Computed values

solid In2(C2H6NO)2(Me)4 (C2H6NO has SMILES CN(C)[O-]) (molecular crystal, space group P21/c, 2 formula units per primitive cell, hypothetical packing copied from the Ga analogue) was studied in PBE0-D4//rev-vdW-DF2 (remark: the same calculation in rev-vdW-DF2 missed its lab check on differences between like compounds; melting and decomposition are ignored; this method overstates metal-organics' vapor pressures, on average over tenfold; the real compound may be bridged, and far less volatile), where its log₁₀[p_vap(25 °C)/Pa] equals 0.4, its log₁₀[p_vap(75 °C)/Pa] equals 2.8, its log₁₀[p_vap(125 °C)/Pa] equals 4.5 and its T_sub at a vapor pressure of 1 Torr equals 333 K.
the transition state in the aqueous cleavage of the Ge-S bond of GeH2(OH)-SGeH3 (a cluster model of GeS2) by HBr (3 further explicit waters, etchant at 1 mol/L, its parts already together, direct path with no adduct; at this point: Ge-Br forms, Ge-S breaks and H transfer) was studied in ωB97M-V/SMD//B3LYP-D4, where its Ge(central)–S(leaving) Wiberg index equals 0.16, its IAO partial charge of the central Ge equals 0.92 e, its IAO partial charge of the leaving sulfur atom equals -0.61 e and its Wiberg bond order (WBO) of the forming germanium–bromine bond equals 0.76.
Within transition-state theory on r2SCAN+rVV10, H2O adsorbed on a full inhibitor layer of 2,2,6,6-tetramethyl-3,5-heptanedione (enol) (bound by Hthd + OH* → C11H19O2* + H2O; 1.4 per nm²) on non-crystalline SiO₂ with 4.1 surface OH groups per square nanometer (lateral cell area: 1.45 nm²) (remark: this method missed its lab check on layers' densities and losses; one patch of a glass that a learned potential made; the reference surface relaxed to a lower form; the slab has a lower form) is found to have a molecular desorption activation energy from the local Arrhenius slope at 250 °C of 0.39 eV, a log10 of the frequency factor for molecular desorption in s⁻¹ at 250 °C of 15.4, a 150 °C rate constant for desorption as the intact molecule, as log10(k/s⁻¹) of 10.7, a 250 °C rate constant for desorption as the intact molecule, as log10(k/s⁻¹) of 11.6, a 350 °C rate constant for desorption as the intact molecule, as log10(k/s⁻¹) of 12.2 and a 450 °C rate constant for desorption as the intact molecule, as log10(k/s⁻¹) of 12.6.
Within LAK on r2SCAN geometries, an O atom (bonded to 2 In and 1 Ga; 2.77 Å from the defect) at an O vacancy holding one H (charge +1; as H on metal; the missing O was bonded to 2 In and 1 Ga; nearest metals Ga at 1.8 Å, In at 2.0 Å, In at 2.4 Å, Zn at 3.2 Å and Zn at 3.3 Å) in non-crystalline InGaZnO₄ formed by cooling at 3 kelvin per picosecond (remark: such values missed their lab check; a learned potential made the glass) is found to have an oxygen-17 quadrupolar coupling C_Q of 3.94 MHz.
Within rev-vdW-DF2, the reaction Rh(C2H4)(Cp)* → Rh(Cp)* + C2H4* on Rh(111) (remark: this method puts whole depositions too far uphill) is found to have a reaction energy E_rxn, non-interacting separate adsorbates of -0.08 eV.
Within transition-state theory on optB88-vdW//r2SCAN+rVV10, bis(ethylcyclopentadienyl)ruthenium adsorbed on a full inhibitor layer of ethanol (bound by EtOH + OH* → C2H5O* + H2O; 5.6 per nm²), less one molecule per cell, on Cu₂O(100) with 5.6 bridging OH/nm² (model of native copper oxide) (10 Pa gas pressure, 1.43 nm² cell) (remark: not checked against measurements; with estimated vibrations) is found to have a log10 of the equilibrium fractional coverage by the intact molecule at 250 °C, ignoring reactions of -6.6.
gaseous OsF (name: osmium monofluoride) was studied in r2SCAN-D4//ωB97X-D3(BJ), where its ΔE(quartet → sextet) excluding zero-point energy equals 0.18 eV.
Within rev-vdW-DF2//PBE0-D3(BJ), the gas-phase reaction CHCCHCCF2 → CHCCCCF2 + H is found to have a reaction enthalpy at 298 K of 320.2 kJ mol⁻¹.
Tin replacing sulfur in tungstenite (WS₂) in P6₃/mmc was studied in HSE06, where its ZPL energy for electron capture by the 0 charge state equals 0.96 eV, its reorganisation energy λ for electron capture by a centre of charge 0 equals 0.15 eV, its average phonon energy for electron capture in charge state 0 equals 21 meV, its lower limit on the Huang–Rhys factor for electron capture by a center of charge 0 equals 7.1, its classical electron capture barrier for charge state 0 equals 1.07 eV and its PL peak position for radiative electron capture by the 0 charge state equals 0.80 eV.
The (110) surface of CuAl in C2/m (outer planes as cut: Al/Al/Cu/Al at depths of 0.0/0.5/0.9/1.3 Å, axes: 12.1 × 4.1 × 6.9 Å) was studied in RPBE//rev-vdW-DF2 (remark: not checked against measurements), where its surface energy σ (at mid-range chemical potentials) equals 1.31 J/m^2.
The nitrogen interstitial in cubic Au in Fm3̄m was studied in LAK + defect scattering theory, where its specific residual resistivity (dilute limit) equals 9.52 μΩ cm per at.%.
The reaction APTES → SiC9H23NO3* (in which the surface's N-Si bond parts; APTES = (3-aminopropyl)triethoxysilane) on amorphous Si₃N₄ with surface densities of 4.3 NH₂ and 4.3 NH per nm² (10 Pa gas pressure, 1.16 nm² cell) was studied in transition-state theory on r2SCAN+rVV10 (remark: this method missed its lab check on sticking probabilities; its edge-sharing tetrahedra may be unusually reactive; one patch of a glass that a learned potential made; other bonds change too; the slab has a lower form; with estimated vibrations), where its decadic logarithm of the reverse reaction rate constant, k in s⁻¹, at 250 °C equals -4.1.
Within HSE06, interstitial O near the interface of amorphous HfO2 on amorphous SiO2 (0.7 Å into the amorphous SiO2 from interface 2, bonded to 1 Hf + 1 Si at charge 0, bonded to 2 Hf + 1 Si at charge -2) (remark: one site in one model; shallow levels aren't counted; the defect moves or rebonds away from this site; its depth differs with its charge) is found to have a most stable defect charge state with the Fermi energy at the amorphous HfO₂ valence-band edge of 0.00 e and an equilibrium charge state at EF = EC in a-HfO₂ of -2 e.
Within r2SCAN, an In atom (neighbours O at 2.07, 2.08, 2.36, 2.39 and 2.39 Å; nearest metal Ga at 3.05 Å; 2.01 Å from the defect) at an O vacancy (charge +1; the missing O was bonded to 1 In and 2 Ga; nearest metals Ga at 1.7 Å, In at 2.0 Å, Ga at 2.4 Å, Zn at 2.7 Å and Ga at 3.6 Å) in amorphous 1:2:1 indium-gallium-zinc oxide (remark: a learned potential made the glass; this form is never the stable one in HSE06) is found to have a s contribution to the local spin moment in the PAW sphere of 0.041 electrons, a p-projected spin density integrated over the atomic PAW sphere of 0.040 electrons and a d contribution to the atomic spin moment inside the PAW sphere of 0.011 electrons.
The reaction Ge-S + H2O → Ge-OH + H-S of one molecule with one Ge-S bond in vitreous GeS₂ (on average for 3 bonds taken as representative) was studied in PBE0-D3(BJ) on r2SCAN+rVV10 geometries (remark: barely checked against measurements; a learned potential made the glass; probably about 0.2 eV too low, to judge by coupled cluster on molecules; a higher saddle may lie on the way; at some sites a higher saddle may lie on the way), where its transition-state energy relative to the gas-phase molecule and pristine glass equals 0.85 eV.
oxygen interstitial (O_i) in amorphous In-Ga oxide with In:Ga = 1:1 (at a site where it rests at charge 0 as a peroxide ion, with O bonded to In at 2.17 Å, In at 2.19 Å, and O bonded to Ga at 1.96 Å, Ga at 2.20 Å, In at 2.29 Å) was studied in r2SCAN (remark: a learned potential made the glass; not checked against measurements, and a related check on crystals missed; the RPA puts such levels lower in energy; one site in one model), where its (0/2-) level's depth below the conduction band minimum equals 0.87 eV.